Formula, Space group, System, Functional, Remark, Surface energy [J/m2]
Cu16Fe7InSn8Se32, I-42m, (101) surface, r²SCAN, -, 0.5
dehydroxylated pyrophyllite (Al₂Si₄O₁₁), -, (001) facet, r2SCAN+rVV10, -, 0.1
VBe₄ (105), "I4/mmm, #139", -, r²SCAN, perhaps lowered by a distortion, 2.4
Mg₃ZnO₄ (100), "Pm3̄m, #221", -, r²SCAN, -, 1.0
Li₂PdBr₄ (lithium tetrabromopalladate), "C2/m, #12", (111̄) facet, r2SCAN+rVV10, -, 0.2
Ti₁₀O₁₃ (101̄), "C2/m, #12", -, GGA-PBEsol, -, 1.2
AgZn3InS5, P1, (011) surface, r2SCAN+rVV10, -, 0.6
BiCu8Ga7O16, P1, (-111) surface, r²SCAN, may be polar, 0.7